* otherwise H-terminated Si(110), band of the bend of SiH bonded to two Cl and Ge (the lower in wavenumber of 2 such; one mode per cell) at the reacting site after the step SiH2Cl2(g) → SiHCl2* + H* (at two bonded surface atoms (bare Ge and bare Ge)), A_cell = 1.3 nm²: DFT-PBEsol (remark: the product may have lower forms) harmonic wavenumber 699 cm-1
* low quartz (SiO2), boron-fluorine pair (B(Si)–F(i)), charge -1, C1 symmetry, local vibrational mode: the 3rd highest of 4, in a phonon gap: HSE06 at r2SCAN's lattice (remark: its lab check passed, but had no case like this) harmonic wavenumber 954 cm-1
* α-Al2O3 (R-3c), gallium-hydrogen pair (Ga(Al)–H(i)), charge -1, C3 symmetry, local vibrational mode: the 2nd highest of 2, a bend or wag of H across its bonds to Ga and Al, 2-fold degenerate: DFT-r2SCAN harmonic wavenumber 1316 cm-1, harmonic wavenumber (D in place of the defect's H) 966 cm-1
* beta-Si3N4, oxygen-oxygen pair (O(N)–O(N)), charge 0, C1 symmetry, local vibrational mode: the only one, an asymmetric Si-O-Si stretch: PBEsol at r2SCAN's lattice (remark: the structure may be metastable in r2SCAN; may lie within the host's longitudinal optical band) harmonic wavenumber 1132 cm-1
* 4H-SiC (P63mc), interstitial C next to interstitial O, 4H polytype, charge +2, Cs symmetry, local vibrational mode: the 3rd highest of 6 found about its light atoms: DFT-r2SCAN (remark: further local modes may be missing) harmonic wavenumber 1052 cm-1, harmonic wavenumber (¹³C in place of ¹²C at the defect's C) 1049 cm-1, harmonic wavenumber (¹⁸O in place of ¹⁶O at the defect's O) 1012 cm-1
* hydroxylated monoclinic HfO2(-111) with terminal OH, bridging OH and H2O densities of 2.3, 2.3 and 2.3 nm⁻² respectively, band of the torsion of OH bonded to Hf (3 modes per cell), A_cell = 1.3 nm²: DFT-PBEsol (remark: such values missed their lab check in r2SCAN+rVV10) harmonic wavenumber (intensity-weighted mean) 590 cm-1
* InGaZnO4 (P2/m), interstitial O next to interstitial O, Ga and Zn ordered in rows, charge -2, C1 symmetry, local vibrational mode: the highest of 2, mainly a stretch of O-O: RPBE at r2SCAN's lattice (remark: its lab check passed, but had no case like this; the structure may be metastable in r2SCAN; may depend on the cell's size and k-points) harmonic wavenumber 855 cm-1